Simulation summary

reaction Ru(tmm)(CO)3* + O* → Ru(CO)3* + CH2C(CH2)CH2O* on Ru(10-15), tmm: trimethylenemethane by r²SCAN+rVV10//rev-vdW-DF2 (remark: the same calculation in rev-vdW-DF2 missed its lab check; the saddle is only one stage's, and another may be higher; a much lower path may exist; DFT didn't follow the whole path) → activation barrier from reactants adsorbed at infinite separation 3.04 eV